r²SCAN with hybrid band edges predicts that a-Dy0.7Hf0.3O1.2N0.3 on a GaN substrate (remark: a learned potential made the glass; this method failed a lab check: barrier for electrons; 4f levels left out) has a conduction band offset (insulator relative to the semiconductor) of 1.191 eV. r²SCAN with HSE06 band edges predicts that a NbGe2/AlGaN2(0001) stack (remark: this method failed its lab check) has an Ec − EF at the interface of 2.00 eV and an EF − Ev at the interface of 2.19 eV. r²SCAN with HSE06 band edges gives a HfGe2/CdS(0001) stack (remark: this method failed a lab check: a barrier's change between two contacts on one III–V crystal; this method failed a lab check: a barrier's change between two nitrides or other such compounds on Si or Ge) an Ec − EF at the interface of -0.45 eV and an EF − Ev at the interface of 2.61 eV. r²SCAN+rVV10 with HSE06 band edges predicts that the NiAl(110)/LaYO3(001) interface (remark: this method failed a lab check: a barrier's change between two metals on one substrate) has an Ec − EF at the interface of 2.82 eV and an EF − Ev at the interface of 3.54 eV. r²SCAN with HSE06 band edges gives a ScRu/c-BN(110) stack (remark: this method failed its lab check) an Ec − EF at the interface of 3.31 eV and an EF − Ev at the interface of 2.47 eV. r²SCAN+rVV10 with HSE06 band edges gives the IrO2(110)/BaGeF6(11-20) interface (remark: this method failed a lab check: a barrier's change between two metals on one substrate) an Ec − EF at the interface of 3.09 eV and an EF − Ev at the interface of 5.46 eV. r²SCAN with HSE06 band edges predicts that a TaIr3/ZnTe(001) stack (remark: this method failed its lab check) has an Ec − EF at the interface of 1.13 eV and an EF − Ev at the interface of 0.83 eV. r²SCAN+rVV10 with HSE06 band edges gives Fm-3m NiSi2(110) on Ibam SiS2(010) (remark: this method failed a lab check: a barrier's change between two metals on one substrate) an Ec − EF at the interface of 1.39 eV and an EF − Ev at the interface of 2.49 eV.